Simulation summary

The reaction Ru(tmm)(CO)3 → C7H5O3Ru* + H* (by C-H scission; Ru(tmm)(CO)3 = tricarbonyl(trimethylenemethane)ruthenium) on bare Cu(110) slab (at a gas pressure of 10 Pa, in a 1.08 nm² simulation cell) was studied in transition-state theory on rev-vdW-DF2//r2SCAN+rVV10 (remark: this method missed its lab check on sticking probabilities; a higher saddle may lie on the way; the adsorbed molecule has a nearly broken bond; with estimated vibrations), where its Arrhenius activation energy of the reaction from the adsorbed state (250 °C) equals 1.04 eV and its log10 of the rate constant of the reaction from the adsorbed state in s⁻¹ (250 °C) equals 3.6.

The reaction Hf(NMe2)4 → C8H23HfN4* + H* (by C-H scission; Hf(NMe2)4 = tetrakis(dimethylamido)hafnium) at a full inhibitor layer of (dimethylamino)trimethylsilane (bound by SiMe3(NMe2) → SiC5H14N* + ½ H2; 2.2 per nm²) on bare Ru(10-10) slab (at a gas pressure of 10 Pa, in a 0.92 nm² simulation cell) was studied in transition-state theory on optB88-vdW//r2SCAN+rVV10 (remark: not checked against measurements; crowded by its periodic images; its electronic state is in doubt; r2SCAN+rVV10's magnetism here may be an artefact; with estimated vibrations), where its Arrhenius activation energy of the reaction from the adsorbed state (250 °C) equals 0.83 eV and its log10 of the rate constant of the reaction from the adsorbed state in s⁻¹ (250 °C) equals 0.4.

Within transition-state theory on rev-vdW-DF2//r2SCAN+rVV10, the reaction O-H* + HfCl4 → O-HfCl3* + HCl at a full inhibitor layer of 1,2,4-triazole (bound by triazole + OH* → C2H2N3* + H2O; 4.2 per nm²), less one molecule per cell, on amorphous HfO2 with 6.7 OH per nm² (1.19 nm² cell, gas at 10 Pa) (remark: not checked against measurements; an unconfirmed saddle; one patch of a glass that a learned potential made; with estimated vibrations) is found to have a Arrhenius activation energy of the reaction from the adsorbed state (250 °C) of 1.20 eV, a log10 of the rate constant of the reaction from the adsorbed state in s⁻¹ (250 °C) of 1.5 and a log10 of the reaction probability per collision (250 °C) of -4.2.

The reaction C6H5S* + H2 → PhSH + H* at a full inhibitor layer of benzenethiol (bound by PhSH → C6H5S* + ½ H2; 2.8 per nm²) on TiN (100), bare (at a gas pressure of 10 Pa, in a 1.78 nm² simulation cell) was studied in transition-state theory on rev-vdW-DF2//r2SCAN+rVV10 (remark: r2SCAN+rVV10 missed its lab check on layers' densities and losses), where its Arrhenius activation energy of the reaction from the adsorbed state (250 °C) equals 0.83 eV, its log10 of the rate constant of the reaction from the adsorbed state in s⁻¹ (250 °C) equals 4.6, its log10 of the reverse rate constant in s⁻¹ (250 °C) equals 12.6 and its log10 of the reaction probability per collision (250 °C) equals -16.8.

The reaction Ru(cymene)* + H2 → RuH(cymene)* + H* (with that H on an atom that held the fragment) on amorphous MoO3 with 4.1 OH per nm² (a model of molybdenum's native oxide), carrying the product of Ru(cymene)(chd) → Ru(cymene)* + chd (at a gas pressure of 10 Pa, in a 1.46 nm² simulation cell) was studied in transition-state theory on rev-vdW-DF2//r2SCAN+rVV10 (remark: not checked against measurements; a lower path may exist; from a constrained structure, not a true saddle; includes a rearrangement of the surface; one patch of a glass that a learned potential made; the precursor's own reaction is doubtful; with estimated vibrations), where its Arrhenius activation energy of the reaction from the adsorbed state (250 °C) equals 0.24 eV, its log10 of the rate constant of the reaction from the adsorbed state in s⁻¹ (250 °C) equals 11.9 and its log10 of the forward rate per site in s⁻¹, ignoring the reverse reaction (250 °C) equals 2.9.

The reaction [C6H5O]* + MoCl5 → Cl* + [C6H5O]MoCl4 at a full inhibitor layer of phenol (bound by phenol + OH* → C6H5O* + H2O; 4.1 per nm²) on amorphous SiO$_{2}$ film surface with an areal OH density of 4.1/nm² (at a gas pressure of 10 Pa, in a 1.45 nm² simulation cell) was studied in transition-state theory on optB88-vdW//r2SCAN+rVV10 (remark: not checked against measurements; one patch of a glass that a learned potential made; the slab has a lower form; with estimated vibrations), where its Arrhenius activation energy of the reaction from the adsorbed state (400 °C) equals 2.73 eV, its log10 of the rate constant of the reaction from the adsorbed state in s⁻¹ (400 °C) equals -8.3, its log10 of the reverse rate constant in s⁻¹ (400 °C) equals -1.0 and its log10 of the reaction probability per collision (400 °C) equals -19.3.

Within transition-state theory on HSE06-D3(BJ)//r2SCAN+rVV10, the reaction Si-H* + Hf(MeCp)2Me(OMe) → Si-Hf(MeCp)2(OMe)* + CH4 (Hf(MeCp)2Me(OMe) = methoxo(methyl)bis(methylcyclopentadienyl)hafnium) on H-terminated 4H-SiC(0001) (one H per surface Si atom) (at a gas pressure of 10 Pa, in a 0.98 nm² simulation cell) (remark: r2SCAN+rVV10 missed its lab check on sticking probabilities; a lower path may exist; on the hexagonally stacked one of this polytype's two terraces) is found to have a Arrhenius activation energy of the reaction from the adsorbed state (250 °C) of 2.43 eV, a log10 of the rate constant of the reaction from the adsorbed state in s⁻¹ (250 °C) of -11.7, a log10 of the reverse rate constant in s⁻¹ (250 °C) of -5.4 and a log10 of the reaction probability per collision (250 °C) of -22.8.

Within transition-state theory on optB88-vdW//r2SCAN+rVV10, the reaction Ru(tmm)(CO)3 → C7H5O3Ru* + H* (by C-H scission, and then H2O leaves to the gas; Ru(tmm)(CO)3 = tricarbonyl(trimethylenemethane)ruthenium) at a full inhibitor layer of 3-hexyne (bound by hexyne + H* → C6H11*; 2.8 per nm²) on wurtzite-type CoO(0001) surface with a bridging OH coverage of 5.7 nm⁻² (model of the native oxide of Co) (at a gas pressure of 10 Pa, in a 1.40 nm² simulation cell) (remark: not checked against measurements; an unconfirmed saddle; this method nearly closes the oxide's gap; with estimated vibrations) is found to have a Arrhenius activation energy of the reaction from the adsorbed state (250 °C) of 2.51 eV, a log10 of the rate constant of the reaction from the adsorbed state in s⁻¹ (250 °C) of -11.2, a log10 of the reverse rate constant in s⁻¹ (250 °C) of 11.8 and a log10 of the reaction probability per collision (250 °C) of -29.7.

Within transition-state theory on optB88-vdW//r2SCAN+rVV10, the reaction C4H9S* + H2O → BuSH + OH* at a full inhibitor layer of butanethiol (bound by BuSH → C4H9S* + ½ H2; 6.1 per nm²) on bare W(110) slab (at a gas pressure of 10 Pa, in a 1.48 nm² simulation cell) (remark: r2SCAN+rVV10 missed its lab check on layers' densities and losses; includes a rearrangement of the surface) is found to have a Arrhenius activation energy of the reaction from the adsorbed state (250 °C) of 0.30 eV and a log10 of the rate constant of the reaction from the adsorbed state in s⁻¹ (250 °C) of 9.5.